Computed values

Q: What does DFT-r2SCAN give for B1 Ir1 La1 Rh2 (space group P4/mmm)?
A: The (V<sub>xx</sub> − V<sub>yy</sub>)/V<sub>zz</sub> at the Rh site is 0.11.

Task: estimate the r2SCAN+rVV10 with HSE06 band edges result for BaSrTi<sub>2</sub>O<sub>6</sub> (100) (I4mm) [perovskite (110)] on top of GaN (110) (F-43m).
Answer: valence band offset of BaSrTi<sub>2</sub>O<sub>6</sub> with respect to GaN -1.29 eV and conduction band offset of BaSrTi<sub>2</sub>O<sub>6</sub> with respect to GaN -0.99 eV

Task: estimate the r2SCAN+rVV10 result for the Ga (010)/ML Bi<sub>2</sub>Te<sub>3</sub> contact.
Answer: shift of the vacuum level caused by the 2D overlayer -0.367 eV

Q: What does r2SCAN with HSE06 band edges give for Sb incorporated on the Ge sublattice (Sb<sub>Ge</sub>) in Ge1 O5 Sr3 (space group P4/ncc) (remark: further charges may be stable)?
A: The E(-1/+1) - E<sub>VBM</sub> is 2.56 eV and the E<sub>CBM</sub> - E(-1/+1) is 2.06 eV.

Task: estimate the r2SCAN + spin-orbit coupling result for hole carriers in Ba2 Ca2 O1 P2 (space group I4/mmm) (remark: The undoped crystal's own electrons and holes change the coefficient by 10 μV/K or more up to 10¹⁸ per cm³ at 900 K, and the second set's often at heavier doping and lower temperature too. Those values hang on the gap, and on giving electrons and holes the same relaxation time. r2SCAN usually makes a gap too narrow. HSE06 gives these bands a gap of 1.09 eV).
Answer: thermoelectric power at room temperature and a carrier density of 1e+21 cm⁻³ 27 uV/K

Task: estimate the r2SCAN+rVV10 result for I41/a BaAu2O4(112) on F-43m ZnS(110).
Answer: interfacial work of separation 1.16 J/m² and interface dipole (ID) -0.09 eV

Q: What does r2SCAN + spin-orbit coupling give for hole carriers in Bi2 Ca1 O4 (space group C2/c) (remark: The holes are so heavy that they may hop rather than move in bands, which the calculation assumes)?
A: The largest ratio of power factor to scattering time at room temperature is 4.5 ×10¹⁰ W/(m K² s), the largest ratio of power factor to scattering time at 600 K is 5.3 ×10¹⁰ W/(m K² s) and the largest ratio of power factor to scattering time at 900 K is 5.6 ×10¹⁰ W/(m K² s).

Task: estimate the r2SCAN shifted to the HSE06 gap result for Cu1 F12 Rb6 (space group R-3).
Answer: direct absorption onset at α = 1 μm⁻¹ 3.05 eV, theoretical excess of the optical onset over the energy gap 0.03 eV and ideal solar cell efficiency η (thickness L = 0.5 μm, direct absorption) 1.8 %

Task: estimate the r2SCAN with HSE06 band edges result for La incorporated on the Ba sublattice (La<sub>Ba</sub>) in tetragonal double perovskite barium yttrium tantalate (under the most favorable growth conditions for the defect) (remark: further charges may be stable).
Answer: charge-state +1 formation energy (E<sub>F</sub> at the VB maximum) -3.42 eV

Task: estimate the DFT-HSE06 result for the Ba–C complex (Ba<sub>Hf</sub>–C<sub>O</sub>) in baddeleyite-type hafnium dioxide.
Answer: binding energy (positive = bound) for Fermi energy at mid-gap 3.42 eV and binding energy (positive = bound) for Fermi energy at the conduction band edge -1.74 eV

Task: estimate the DFT-r2SCAN result for CuSeO<sub>4</sub>·H<sub>2</sub>O (space group P-1) (at T = 300 K).
Answer: percentage contribution of four-phonon processes to the scattering of heat-carrying phonons 12 and percentage contribution of tunneling to thermal conductivity 11

Q: What does r2SCAN shifted to the HSE06 gap give for Bi1 F7 K3 (space group Cm)?
A: The refractive index extrapolated to infinite wavelength is 1.59, the high-frequency dielectric constant is 2.54, the real part of the complex refractive index at 589 nm is 1.48, the zero-frequency electronic birefringence Δn(0) is 0.078, the birefringence (λ = 589 nm) is 0.010 and the direct absorption onset at α = 1 μm⁻¹ is 1.51 eV.

Q: What does r2SCAN + spin-orbit coupling give for Ni2IrPd (space group P4/mmm)?
A: The m<sub>orb</sub>(Ni) for M ∥ c is 0.038 μ_B and the Ni orbital moment for magnetization along [110] is 0.032 μ_B.

Q: What does r2SCAN + spin-orbit coupling give for Hf3Ir5B2 (space group P4/mbm) (remark: The undoped crystal's own electrons and holes change the coefficient by 10 μV/K or more up to 10²¹ per cm³ at 300 K, up to 10²¹ at 600 K and up to 10²¹ at 900 K, and the second set's often at heavier doping and lower temperature too. Those values, of which some even have their sign reversed, hang on the overlap, and on giving electrons and holes the same relaxation time. r2SCAN can close a real gap. HSE06 gives these bands no gap)?
A: The intrinsic Seebeck coefficient along the c axis at room temperature is 0 uV/K and the intrinsic Seebeck coefficient along the c axis at 600 K is -1 uV/K.

Task: estimate the r2SCAN with HSE06 band edges result for Cr incorporated on the Te sublattice (Cr<sub>Te</sub>) in Ge1 O6 Te2 (space group P2<sub>1</sub>/c) (under the most favorable growth conditions for the defect).
Answer: charge-state +2 formation energy (E<sub>F</sub> at the VB maximum) -0.57 eV and charge-state +1 formation energy (E<sub>F</sub> at the VB maximum) 0.67 eV

Task: estimate the DFT-r2SCAN result for O6 Rh1 Sr3 Zn1 (space group R-3c).
Answer: theoretical smallest valence-to-conduction band separation at the same k-point 0.13 eV

Task: estimate the DFT-r2SCAN result for Al1 Co1 Ti2 (space group I4/mmm).
Answer: density of electronic states at ε<sub>F</sub> 0.64 per eV per atom

Q: What does DFT-r2SCAN give for the 197Au Mössbauer spectrum of Mg4Au2In5 (space group P2/m)?
A: The quadrupole splitting ΔE<sub>Q</sub> of Au is 1.84 mm/s, the zz component of the Au electric-field-gradient tensor in its principal axis system is 16.6 ×10²¹ V/m² and the (V<sub>xx</sub> − V<sub>yy</sub>)/V<sub>zz</sub> at the Au site is 0.53.

Q: What does DFT-r2SCAN give for H3 O9 P3 Sc2 (space group P6<sub>3</sub>/m) (at T = 300 K)?
A: The phonon frequency below which 90% of the heat is carried is 145 1/cm.

Q: What does DFT-r2SCAN give for Ir5 Sc3 Si2 (space group P4/mbm)?
A: The (V<sub>xx</sub> − V<sub>yy</sub>)/V<sub>zz</sub> at the Si site is 0.44.

Q: What does DFT-r2SCAN give for a neutral In vacancy defect (Vac<sub>In</sub>) in 3R-silver indium oxide (In-rich growth conditions) (remark: ends as Ag on In's site beside a vacancy of Ag)?
A: The Δμ<sub>tot</sub> is 1 μ_B.

Task: estimate the DFT-HSE06 result for Al3 Ho1 O8 Pb2 (space group Pn-3m) (remark: 4f levels left out).
Answer: bandgap calculated with spin–orbit coupling (SOC) 3.56 eV and theoretical min. direct gap (incl. SOC) 3.89 eV

Q: What does r2SCAN + spin-orbit coupling give for Fe1 Ni1 Zn2 (space group P4/mmm)?
A: The m<sub>orb</sub>(Fe) for M ∥ c is 0.060 μ_B and the Fe orbital moment for magnetization along the a axis is 0.067 μ_B.

Task: estimate the r2SCAN+rVV10 result for Nb1 P2 S6 (space group P1).
Answer: √⟨u²⟩ per Cartesian component for Nb at 298 K 0.099 Å, √⟨u²⟩ per Cartesian component for P at 298 K 0.095 Å and √⟨u²⟩ per Cartesian component for S at 298 K 0.113 Å